DFT results

Ta3Pd2 in I4/mmm, No. 139 ((001) biaxial strain, ε = -2%) was studied in r2SCAN+SOC, where its mean density of states in a window of roughly ±0.2 eV centred on EF equals 0.634 states/eV per atom and its half-trace of the in-plane stress tensor (compression negative) equals -4.964 GPa.
PtAgCu3 in R3m, No. 160 was studied in HSE, where its mean density of states in a window of roughly ±0.2 eV centred on EF equals 0.268 states/eV per atom.
WRuCoCu in Pmmm, No. 47 was studied in GGA-PBEsol, where its mean density of states in a window of roughly ±0.2 eV centred on EF equals 0.495 states/eV per atom, its average Fermi velocity equals 3.247 10⁵ m/s, its GH equals 120.3 GPa, its E_Hill equals 316.2 GPa, its polycrystalline Poisson's ratio ν (Hill average) equals 0.314 and its longitudinal wave velocity of the polycrystalline aggregate equals 5.734 km s⁻¹.
AgNiSb2 in P-3m1, No. 164 was studied in HSE, where its mean density of states in a window of roughly ±0.2 eV centred on EF equals 0.272 states/eV per atom and its average Fermi velocity equals 9.156 10⁵ m/s.
Within rSCAN, ScHfIrAg in F-43m is found to have a mean density of states in a window of roughly ±0.2 eV centred on EF of 0.696 states/eV per atom and an average Fermi velocity of 3.970 10⁵ m/s.
Within HSE12s, ThSiSe in I4/mmm, No. 139 ([110]–[001] shear strain: +1.5%) is found to have a mean density of states in a window of roughly ±0.2 eV centred on EF of 0.083 states/eV per atom, a strain energy of 1.051 meV/atom and a σ_shear of 0.961 GPa.
Within GGA-PBEsol, Pd2Zn3 in P-3m1, No. 164 is found to have a mean density of states in a window of roughly ±0.2 eV centred on EF of 0.369 states/eV per atom.
Within SCAN, Ti4RhPd in P4/mmm, No. 123 ((001) biaxial strain, ε = -2%) is found to have a mean density of states in a window of roughly ±0.2 eV centred on EF of 0.585 states/eV per atom.
Within TASK, CaPr2S3 in P-3m1 is found to have a mean density of states in a window of roughly ±0.2 eV centred on EF of 1.392 states/eV per atom, a spin polarization near the Fermi level of 87.54 % and a highest spin magnetic moment among all atomic sites of 2.201 μ_B.
Within OFR2, CoAlCu in I4mm, No. 107 is found to have a mean density of states in a window of roughly ±0.2 eV centred on EF of 0.465 states/eV per atom and an average Fermi velocity of 4.010 10⁵ m/s.
Ta2Co in I4/mcm was studied in GGA-PBEsol, where its mean density of states in a window of roughly ±0.2 eV centred on EF equals 0.833 states/eV per atom.
Within r²SCAN, B2 RuAl in Pm-3m (+1.5% biaxial strain in the (110) plane) is found to have a mean density of states in a window of roughly ±0.2 eV centred on EF of 0.780 states/eV per atom, an average Fermi velocity of 5.662 10⁵ m/s, a strain energy of 7.705 meV/atom and a half-trace of the in-plane stress tensor (compression negative) of 5.991 GPa.
Pd2Cu3In3 in P-62m (on the lattice of Pd2Au3In3) was studied in SCAN, where its mean density of states in a window of roughly ±0.2 eV centred on EF equals 0.218 states/eV per atom.
TaPd in P4/nmm, No. 129 (uniaxial strain ε = +1.6% along [100]) was studied in SCAN, where its mean density of states in a window of roughly ±0.2 eV centred on EF equals 0.506 states/eV per atom, its average Fermi velocity equals 4.887 10⁵ m/s, its strain energy equals 1.165 meV/atom and its uniaxial tensile stress (negative in compression) equals 1.509 GPa.
CaNi4SiP2 in P4/mmm, No. 123 was studied in HSE, where its mean density of states in a window of roughly ±0.2 eV centred on EF equals 0.383 states/eV per atom.
CuSc2ZrO in P4/mmm, No. 123 was studied in mBEEF, where its mean density of states in a window of roughly ±0.2 eV centred on EF equals 0.514 states/eV per atom.